{"formula": "vacuum-separated HfO2 (101) slab containing 8 cation planes and constructed from the non-centrosymmetric orthorhombic structure (space group Pca2_1)", "case": "polar axis along c, 1 HF adsorbed on each surface per 36 Å² cell", "xc": "one-shot HSE06 on r²SCAN+rVV10 orbitals and geometries", "remark": "not checked against measurements; sensitive to the arrangement of H; the k-mesh can miss a band edge", "electron affinity (from the bulk band edge, polarization's positive face) [eV]": 1.20, "electron affinity (from the bulk band edge, polarization's negative face) [eV]": 3.81}
{"formula": "unsupported (-111) nanosheet comprising 5 cationic layers of m-ZrO2 (P21/c)", "case": "under -1.5% biaxial strain, clean surfaces", "xc": "r²SCAN+rVV10", "remark": "not checked against measurements; the k-mesh can miss a band edge", "electron affinity (from the bulk band edge, mean of both faces) [eV]": 3.10}